According to r2SCAN+rVV10, the reaction N-[C3H7Cl2Si]* + MoO2Cl2 → N-MoOCl2(O[C3H7Cl2Si])* at a full inhibitor layer of trichloro(propyl)silane (bound by Si(nPr)Cl3 + H* → SiC3H7Cl2* + HCl; 2.6 per nm²) on amorphous Si3N4 with 4.3×10¹⁴ cm⁻² NH2 and 4.3×10¹⁴ cm⁻² NH (1.16 nm² supercell) (remark: not checked against measurements; its edge-sharing tetrahedra may be unusually reactive; one patch of a glass that a learned potential made; the slab has a lower form; the top may be a constrained point on the way into the layer) has a transition-state energy (relative to the separated reactants) of 1.68 eV and an activation barrier (from the adsorbed state) of 2.23 eV.